DFT results

## Zn2Pt2La(100) slab (I4/mmm), 6.0 Å film
HSE06 results
calculated band gap: 0.00 eV

## IrCa6Sr2 (Fm-3m), Ir-site Cu, 1 in 4
r2SCAN+SOC results
density of states within about 0.4 eV of the Fermi level: 0.900 states/eV per atom

## Si8CGe7 (Cm)
PBEsol results
density of states within about 0.4 eV of the Fermi level: 0.093 states/eV per atom

## AgCu2Zn3 (P4/mmm), (110) surface, 4.0 Å film
N12 results
remark: doubtful: it includes the strain energy of another functional's geometry
surface energy: 1.17 J/m²

## Sn5CdSe6 (C2/m)
r2SCAN results
lattice constant a: 7.331 Å
lattice constant b: 12.63 Å
lattice constant c: 7.357 Å

## TiCl2 (R3m), sheet, 1 layer
rVV10 results
hole mass (harmonic mean over directions): 0.655 m_e

## VTi4ZrN6 (P1)
PBEsol results
density of states within about 0.4 eV of the Fermi level: 0.448 states/eV per atom

## CuCo3(110) slab (P4/mmm), 7.0 Å film
r2SCAN results
work function: 4.49 eV

## OsTlOCl4 (C2/m), sheet, 1 layer
LDA results
formation energy: -1.00 eV per atom

## CsMoO3 (P21/m), (001) surface, 14.2 Å film
r2SCAN results
largest spin moment on one atom: 0.904 μB

## Sn2ZrS2Se4 (C2/m), two-dimensional structure, 2 layers
HSE06+D3 results
remark: doubtful: differences from other cells or methods may come from unequal k-meshes, smearings or other settings
calculated band gap: 1.06 eV

## Rb13Ba2Au5Br10 (I4), far pair
HSE06 results
calculated widest gap near the Fermi level: 3.081 eV
calculated gap between filled and empty levels: 0.000 eV

## Sn4Ir4ZrHf3 (Pm)
r2SCAN results
mean distance from Hf to its 8 nearest neighbours: 2.932 Å
mean distance from Zr to its 8 nearest neighbours: 2.948 Å

## In2Ag2AuPd2(100) slab (C2/m), 9.1 Å film
r2SCAN results
density of states within about 0.2 eV of the Fermi level: 0.389 states/eV per atom

## NiCoLa2N (P4/mmm), neutral Ni vacancy, 30-atom cell
HISS results
density of states within about 0.4 eV of the Fermi level: 0.407 states/eV per atom

## Co4Fe4SiGe3 (Pm)
r2SCAN results
mean distance from Si to its 10 nearest neighbours: 2.492 Å
mean distance from Ge to its 10 nearest neighbours: 2.514 Å